First-principles data

r2SCAN on HSE06 geometries predicts that an indium–oxygen divacancy (Vac_In–Vac_O) in bixbyite In2O3 (space group #206) (charge 0, spin 1/2, on the In site with 6 O at a mean 2.19 Å, about C1 symmetry, nucleus: In with 6 O at 2.11 to 2.22 Å, 4.66 Å from the atom with the most spin) (remark: this charge is never the stable one) has an e²Qq/h of ¹¹⁵In of 174 MHz and a spin density integrated over the atom's Voronoi cell of 0.000 electrons.
HSE06 gives an indium–oxygen divacancy (Vac_In–Vac_O) in indium gallium zinc oxide InGaZnO4 (space group #10) (Ga and Zn ordered in rows, charge 0, spin 1/2, on the In site with 6 O at a mean 2.19 Å and the O site with 3 In and 1 Zn at a mean 2.12 Å, about Cs symmetry, nucleus: In with 6 O at 2.09 to 2.26 Å, 2.22 Å from the atom with the most spin, mean of 2 alike) an e²Qq/h of ¹¹⁵In of 155 MHz, an asymmetry of the EFG tensor of 0.53, a spin density integrated over the atom's Voronoi cell of -0.005 electrons, a PAW-sphere s spin population of the atom of -0.003 electrons and a site-projected net spin of p character (PAW sphere) of -0.005 electrons.